BiHfF7 in No. 4 / DFT (r2SCAN) / volume per atom: 16.3 Å³ per atom
LiLaGe(10-11) in No. 189 / DFT-PBE / surface energy γ: 0.92 J m⁻²
CaLaH5 in P4/mmm / DFT (r2SCAN) / net magnetic moment μ: 0.00 μB/atom
hBN with C on B(0,-1) B(1,1) N(-1,-2) N(0,0) and O on N(-1,0) and Be on B(-1,0) / ΔSCF with r2SCAN (spin-purified singlet) / zero-phonon line: 3.383 eV